Simulation summary

trigonal BaCu2Se2(11-20) surface (space group P-3m1, No. 164), 10.4-Å-thick slab; DFT (LDA) (remark: doubtful: it includes the strain energy of another functional's geometry); specific surface energy 0.41 J/m^2
Sn6GeSi5 (space group P3m1), neutral Sn vacancy (site 3 of 6), 36-atom cell, from the pure elements; r²SCAN+rVV10 (remark: doubtful); E_form 0.63 eV